First-principles data

## CaCdSSe in No. 25, Ga_Cd, 25% Ga substitution
DFT-HSE06 results
remark: doubtful
net spin moment of the cell: 0.250 μB
largest spin moment on one atom: 0.068 μB

## ordered Mg0.2Zn0.8O in No. 8, Vac_Zn⁰ (site 4 of 4), 30-atom host supercell
DFT (LDA) results
net spin moment of the cell: 2 μB
largest spin moment on one atom: 0.319 μB

## Ge3Si6C in No. 8, H_i⁰, 30-atom host supercell
optB88-vdW results
remark: doubtful: the moment doesn't fit the electron count, so bands are partly filled on this k-mesh
net spin moment of the cell: 0.688 μB
largest spin moment on one atom: 0.187 μB

## ordered Ge1.5Si1.5N4 in No. 146, Vac_N⁰ (next to 2 Ge and 1 Si), 28-atom host supercell
DFT-PBE results
net spin moment of the cell: 1 μB
largest spin moment on one atom: 0.189 μB